According to r2SCAN meta-GGA, SmCuAl in P6̄2m, #189 has a G-modulus of 38.1 GPa, a Young's modulus of 98.9 GPa, a negative ratio of transverse to axial strain of 0.30, a ρ of 6.74 g/cc, a B of 81.5 GPa and an elastic anisotropy (universal index) of 0.64.

According to r2SCAN meta-GGA, Zr5Sb in C2/m has an electric field gradient Vzz at Sb of -5.07 ×10²¹ V/m², an EFG asymmetry parameter η at the Sb site of 0.33, a Sb quadrupolar coupling constant CQ (absolute value) of 66.6 MHz and a highest NQR transition frequency for Sb of 19.6 MHz.

According to r2SCAN+U shifted to the HSE06 gap, Sr₂Ni(SeO₃)₃ in P1̄, #2 has a refractive index at 589 nm in a direction 48° from the a axis of 1.83, an index of refraction at 589 nm along a principal axis tilted 45° from b of 1.86 and a n at 589 nm along the indicatrix axis 46° from the crystallographic c axis of 1.88.

According to r2SCAN meta-GGA, DyNi₄As₂ in P4₂/mnm, #136 has an intraband plasma frequency of 2.85 eV, an rms band velocity at the Fermi level of 2.53 ×10⁵ m/s, a figure of merit ρ0λ of 17.3 ×10⁻¹⁶ Ω m², a minimum unscreened plasma frequency of 2.42 eV, a plasma frequency along the direction where it is highest of 3.54 eV and a ρλ along the most favorable axis of 11.9 ×10⁻¹⁶ Ω m².

At the r2SCAN meta-GGA level, Y₂PdPtGa₄ in Amm2, #38 shows a closest Ga–Ga contact distance of 2.57 Å, a shortest Pd–Ga distance of 2.63 Å, a shortest Pt–Ga distance of 2.64 Å, a shortest Y–Pd distance of 2.93 Å and a shortest Y–Pt distance of 2.93 Å.

At the r2SCAN meta-GGA level, Li₈PbO₆ in R3̄, #148 shows an electric field gradient Vzz at Pb of -4.49 ×10²¹ V/m², an EFG asymmetry parameter η at the Pb site of 0.00, an electric field gradient Vzz at O of 6.51 ×10²¹ V/m², an EFG asymmetry parameter η at the O site of 0.12, an O quadrupolar coupling constant CQ (absolute value) of 4.03 MHz and a highest NQR transition frequency for O of 1.21 MHz.

At the r2SCAN meta-GGA level, Cs2KNa2ReO6 in C2/m shows a calculated direct band gap with SOC of 2.66 eV.

At the r2SCAN meta-GGA level, Sc₄ZrIn₃ in I4/mmm, #139 shows a second-order elastic constant C11 of 113 GPa, a second-order elastic constant C12 of 40.9 GPa, a second-order elastic constant C13 of 68.7 GPa, a second-order elastic constant C33 of 89.5 GPa, a second-order elastic constant C44 of 56.8 GPa and a second-order elastic constant C66 of 51.8 GPa.